Simulation summary

| formula | space group | case | functional | remark | result |
|---|---|---|---|---|---|
| DySI | Pmmn | (001) surface, ending in I over Dy, from the bulk band edges | HSE | 4f levels left out | ionization energy 7.14 eV |
| zircon-type ZrSiO4 | - | P_Si–P_Si complex | HSE | some electrons of P_Si–P_Si(-4) may be the host's own; P_Si–P_Si(-4) may not be converged; some electrons of P_Si(-3) may be the host's own | binding energy (positive if they attract) (Fermi level at the host's own trapped electron's level) -0.31 eV |
| CaMgGe | Pnma | Tm on Ca's site, in the growth that favours it most | r2SCAN with HSE06 band edges | further charges may be stable | formation energy with Fermi level in mid gap 0.40 eV |
| NaCl-type gadolinium monotelluride | - | - | r2SCAN+rVV10 | - | states at Fermi level with spin-orbit coupling 0.62 per eV per atom |
| O7P2V (100) surface | Fdd2 | O termination above P | r2SCAN+U | - | surface energy 0.79 J/m² |
| columbite-type MgV2O6 | Pbcn | interstitial H | r2SCAN with HSE06 band edges | - | unpaired electrons (charge +1) 0.00; unpaired electrons (charge 0) 1 |
| AgB2O16S4 (100) surface | P-1 | O termination above SO2, from the bulk band edges | r²SCAN | - | electron affinity 7.95 eV |
| Br6Pb2Pd (111) surface | P21/c | Br termination above Br and Br, from the bulk band edges | r2SCAN+rVV10 | - | ionization energy 6.60 eV |
| Bi2Ca2O2S3 (001) surface | C2/m | half a layer of S termination above Bi, from the bulk band edges | r²SCAN | - | electron affinity 3.12 eV |
| Zn4SeS3 | R3m | (10-116) surface, ending in Zn4SeS3 over Zn4SeS3 | r²SCAN | - | mean surface energy 0.50 J/m²; mean tensile surface stress averaged over directions 0.3 N/m |
| O3SnTi (111) surface | P21/m | Sn (out of SnO) termination above O, O, O (out of SnO) and Ti, from the bulk band edges | r2SCAN+rVV10 | - | ionization energy 5.30 eV |
| AgBaO9P3 (011) surface | P212121 | BaO termination above O, from the bulk band edges | r²SCAN | - | electron affinity 1.71 eV |